1. tetragonal MgHgZn$_{2}$Se$_{4}$ (I-42m, No. 121), neutral Se vacancy, Se-rich conditions: r2SCAN+rVV10 E$_{f}$ 2.42 eV
2. monoclinic AgCuHgSiS$_{4}$ (Pc, No. 7), neutral Hg vacancy, Hg-rich conditions: r²SCAN E$_{f}$ 1.01 eV
3. trigonal Zr$_{3}$TeCl$_{7}$ (P3m1, No. 156), neutral Zr vacancy, Zr-rich conditions: r2SCAN+rVV10 E$_{f}$ 2.29 eV
4. orthorhombic BaCa$_{2}$RuO$_{5}$ (Immm, No. 71), neutral O vacancy, O-rich conditions: r²SCAN E$_{f}$ 4.06 eV
5. tetragonal TiMnPt$_{2}$ (P4/mmm, No. 123), neutral Mn vacancy, Mn-rich conditions: r²SCAN E$_{f}$ 1.77 eV
6. tetragonal Al$_{2}$TeSe$_{4}$ (I4/m, No. 87), neutral Se vacancy, Se-rich conditions: r2SCAN+rVV10 E$_{f}$ 2.15 eV
7. cubic quadruple perovskite CdMn$_{7}$O$_{12}$, neutral O vacancy, O-rich conditions: r²SCAN E$_{f}$ 3.67 eV
8. CaB2O4 (Pbcn), neutral O vacancy, O-rich: r²SCAN E$_{f}$ 5.75 eV
9. orthorhombic Ba$_{2}$GeN (Pnma, No. 62), neutral N vacancy, N-rich conditions: r²SCAN E$_{f}$ 0.82 eV
10. α-Zn$_{2}$V$_{2}$O$_{7}$ (C2/c, No. 15), neutral O vacancy, O-rich conditions: r²SCAN E$_{f}$ 4.06 eV
11. orthorhombic Hf$_{3}$AlC (Cmcm, No. 63), neutral Al vacancy, Al-rich conditions: r²SCAN E$_{f}$ 3.07 eV
12. orthorhombic HfMoSi (Pnma, No. 62), neutral Hf vacancy, Hf-rich conditions: r²SCAN E$_{f}$ 4.02 eV
13. tetragonal MgZnSi$_{2}$P$_{4}$ (I-4, No. 82), neutral Zn vacancy, Zn-rich conditions: r²SCAN E$_{f}$ 3.69 eV
14. monoclinic AgBi$_{5}$Nb$_{4}$O$_{18}$ (Cm, No. 8), neutral O vacancy, O-rich conditions: r²SCAN E$_{f}$ 4.30 eV
15. Ag4SiO4 (P42/n), neutral Si vacancy, Si-rich: r²SCAN E$_{f}$ 12.10 eV
16. hexagonal AlZr$_{3}$N$_{2}$ (P6$_{3}$/mmc, No. 194), neutral Al vacancy, Al-rich conditions: r²SCAN E$_{f}$ 3.31 eV